Calculated properties

r2SCAN gives CaNiRuSi2 [I-4m2] (on the lattice of CaPdRuSi2) a lowest q = 0 optical phonon frequency ν_opt (minus sign if imaginary) of 172.4 cm^-1.

SevenNet-l3i5 (machine-learned potential) predicts that AgBaOH [P4/nmm] (remark: doubtful: it relaxed to a cell whose proportions differ from the given one's by over 8%) has an E_form of -1.04 eV atom⁻¹.

PBEsol predicts that Pd3Se2 [R32] has a bulk modulus B of 108 GPa.

PET-MAD-S 1.6+D3(BJ) (machine-learned potential) gives SrNbOsGa [F-43m] (remark: without LO-TO splitting) a highest Γ-point phonon frequency of 224 cm^-1.

PET-OMAD-S (machine-learned potential) gives CaHg2Sb2 [P-3m1] a mean atomic volume of 28.1 A^3/atom.

PBEsol predicts that BaLaPt2Bi2 [P-3m1] has a single-crystal elastic constant C33 of 56.45 GPa, a single-crystal elastic constant C44 of 25.04 GPa, a Poisson's ratio (Voigt–Reuss–Hill average) of 0.375, a speed of sound (longitudinal, polycrystalline) of 2.850 km s⁻¹, a shear sound speed (polycrystalline) of 1.276 km s⁻¹ and an elastic-constant Debye temperature TD of 141.0 K.

PBEsol predicts that Zr3Ti2Cu [P4/mmm] has an electronic DOS in a window of about ±0.4 eV centered on the Fermi energy of 1.169 states/eV per atom and an ω_max(Γ) of the simulation cell of 233.1 cm^-1.

PBEsol gives ordered GaAs0.8Sb0.2 [I-4m2] a mean atomic volume of 23.8 A^3/atom.

DD-r2SCANH predicts that Mg3STe2 [P-3m1] (+2% biaxial strain in the (10-10) plane, other dimensions held) has a theoretical Eg^dir of 2.380 eV.

PET-MAD-S 1.6 (machine-learned potential) predicts that Mg3ZrTi2Pd6 [Immm] has a mean atomic volume of 16.2 A^3/atom.

r2SCAN+D3(BJ) gives ordered W0.75Mo0.25S0.75Se1.25 [P3m1] (-1% biaxial strain in the (0001) plane) a strain along the (0001) plane normal of 0.399 %.

r2SCAN predicts that Li2AgPS4 [I-42m] has a mean atomic volume of 19.9 A^3/atom.

r2SCAN predicts that Na2Li2CaP2 [R-3m] (-2.4% uniaxial strain along [1-100]) has a mean atomic volume of 19.2 A^3/atom.

r2SCAN predicts that GaAl2PSb2 [Imm2] has an electron effective mass m* of 0.20 m_e.

HSE06 gives ordered YHfGe0.5Si0.5 [P4mm] an electronic DOS in a window of about ±0.2 eV centered on the Fermi energy of 0.562 states/eV per atom.

PET-OMat-S (machine-learned potential) gives In2AlPSb2 [Cm] (at 2 GPa) a lowest q = 0 optical phonon frequency ν_opt (minus sign if imaginary) of 46.58 cm^-1.